| compound | space group | system | method | result |
|---|---|---|---|---|
| MgCuIn | I4mm | - | DFT-PBEsol | bulk modulus 68 GPa |
| CdZn7Se2Te6 | Pmm2 | biaxially strained by +0.8% in the (010) plane | HSEsol | calculated smallest direct gap 1.714 eV |
| Cu2InScO4 | P2/m | cell parameters taken from Cu2InAlO4 | HLE17 | calculated band gap 2.18 eV |
| MgInAlTe4 | I-4 | - | mTASK | hole mass (harmonic mean over directions) 0.507 m_e |